First-principles data

Formula & System & Theory & Remark & Adiabatic ionization energy [eV] & Vertical electron affinity [eV] & Adiabatic electron affinity [eV] & Anion vertical detachment energy [eV] \\
\hline
gaseous TaCl5(thf) & name: pentachloro(tetrahydrofuran)tantalum & ωB97M-V//ωB97X-D3(BJ) & not checked against measurements & 9.48 & 2.05 & 2.37 & 2.63 \\